DFT results

an isolated pair of neutral C and Co atoms, lowest electronic state found, relative to the separate atoms
functional: scalar-relativistic r²SCAN
remark: not checked against measurements; r2SCAN's free Co atom has a configuration that isn't the lowest in CCSD(T)
E_int at R = 1.2 Å: -0.109 eV
E_int at R = 1.3 Å: -2.447 eV
E_int at R = 1.4 Å: -3.540 eV

gas-phase dissociation WF5(NHtBu) → WF4(NHtBu) + F
functional: r²SCAN-D4//ωB97X-D3(BJ)
remark: not checked against measurements
ΔE_diss(0 K): 4.71 eV

freestanding (100)-oriented monoclinic Hf0.5Zr0.5O2 (P21/c) thin film with a thickness of 6 cation layers, Hf and Zr ordered on alternate planes, bare 2×1 slab
functional: r²SCAN on r²SCAN+rVV10 geometries
remark: not checked against measurements
surface energy per unit area (mean of both faces): 1.84 J/m^2
energy above the bulk monoclinic (P21/c) polymorph: 524.0 meV per cation
absolute vacuum-level difference between the two surfaces: 0.00 eV

reduced-density amorphous InGaZnO4 (ρ = 5.53 g cm⁻³), O atom (bonded to 1 In and 2 Ga at 1.83 to 2.25 Å), quenched, defect-free, sample ID 5
functional: r²SCAN with semicore states
remark: such values missed their lab check; a learned potential made the glass
¹⁷O quadrupole coupling C_Q (eQV_zz/h): 5.12 MHz

zinc-blende SiGe in F-43m, interstitial Mn, an ordered alloy, net spin 5 μB at charge +2 and 4 μB at charge +1
functional: DD-r²SCAN
(2+/1+) level relative to the valence band maximum: 0.28 eV
(2+/1+) level's depth below the conduction band minimum: 0.82 eV

chain-C6 adsorbed on Si-terminated TaSi2(10-12), chain-C6: a chain of bare carbon atoms
functional: r²SCAN+rVV10//rev-vdW-DF2
remark: the same calculation in rev-vdW-DF2 missed its lab check
formation energy (reference species: CH4(g), H2(g)): 10.03 eV

gas-phase ion-pair formation e⁻ + Ti(NH2)2(NMe2)2 → Ti(NH2)2(NMe2)⁺ + NMe2⁻ + e⁻
functional: PBE0-D3(BJ)//ωB97X-D3(BJ)
remark: not checked against measurements
thermodynamic threshold (T = 0 K): 8.74 eV

transition state of the gas-phase reaction Hf(CH3O)3Cp + cyclo[CH2SiH2CH2SiH2] → Hf(CH2SiH2CH2SiH2(cyclo[CHCHCHCHCH]))(CH3O)3, singlet path; second reactant: a molecular model of a carbosilane ring of two Si; surface modeled: a low-k organosilicate
functional: ωB97X-D3(BJ)
remark: another of the model's groups binds in the highest saddle, which may lie too low
magnitude of ν_imag: 139 cm⁻¹
hafnium–silicon interatomic distance for the additional bond joining the reactants: 2.90 angstrom
Mayer bond order of the additional Hf–Si bond between the two reactants: 0.26
hafnium–hydrogen interatomic distance for the additional bond joining the reactants: 2.23 angstrom
Mayer bond order of the additional Hf–H bond between the two reactants: 0.17
carbon–silicon interatomic distance for the additional bond joining the reactants: 2.48 angstrom

a free-standing (001) film of 6 cation layers cut from polar orthorhombic (Pca21) Hf0.5Zr0.5O2, polar axis c, Hf and Zr in alternate planes, 1×2 cell, with 2 × (OH⁻ added on the positive face and H⁺ added on the negative face), doped with 1 Ge for Hf per 53 Å² cell, dopants in the middle layers
functional: PBEsol on r²SCAN+rVV10 geometries
remark: not checked against measurements; sensitive to the arrangement of H; its sign can depend on which middle layer the dopants took
vacuum-level step change ΔΔE_vac (doped minus undoped, positive minus negative side of the polarisation): 0.44 eV

an isolated pair of neutral Nb and Ir atoms, lowest electronic state found, spin-unrestricted
functional: scalar-relativistic r²SCAN
expectation value of S² at a separation of 1.4 Å: 2.01
expectation value of S² at a separation of 1.5 Å: 2.01
expectation value of S² at a separation of 1.6 Å: 2.01
expectation value of S² at a separation of 1.8 Å: 2.01
expectation value of S² at a separation of 2 Å: 2.03

gaseous Ti(C6H6NO)2(NMe2)2 (C6H6NO has SMILES Cc1cccc([O-])n1), from the crystal with space group P-1, 2 formula units per primitive cell
functional: rev-vdW-DF2
net dipole moment: 2.47 D
average Ti–O bond length: 2.023 angstrom
average Ti–N bond length: 2.089 angstrom

gas-phase dissociative ionization e⁻ + Hacac → CH3C(OH)CHCO + CH3⁺ + 2 e⁻, parent molecule: acetylacetone (enol)
functional: B2GP-PLYP-D3(BJ)//ωB97X-D3(BJ)
remark: this method's mean absolute error is over its lab check's limit
thermodynamic threshold (T = 0 K): 13.46 eV